Calculated properties

Within DFT-PBEsol, wurtzite GaN co-doped with Ca (16.7% of cation sites) and Zr (16.7% of cation sites) ((0001) film at -2% biaxial strain, one quasi-random Ga32Ca8Zr8N48 cell, single domain) (remark: not checked against measurements) is found to have a piezoelectric modulus e33 of 0.89 C m⁻², a piezoelectric modulus e31 of -0.71 C m⁻², a piezoelectric modulus e15 of -0.45 C m⁻² and a clamped-film piezoelectric coefficient e31,f of -1.12 C m⁻².

polar orthorhombic (Pca21) Hf₀.₂₅Zr₀.₇₅O₂ with Ga on 6.25% of the cation sites and compensating vacancies on 1.56% of the O sites (stress-free, one quasi-random Zr23Hf7Ga2O63 cell, single domain, axis 1 the long one and 3 along the polarization as counted from fluorite) was studied in DFT-r2SCAN (remark: not checked against measurements), where its piezoelectric modulus e33 equals -1.11 C m⁻², its piezoelectric modulus e31 equals -1.69 C m⁻², its piezoelectric modulus e32 equals -1.74 C m⁻², its piezoelectric modulus e15 equals -0.28 C m⁻² and its piezoelectric modulus e24 equals 0.96 C m⁻².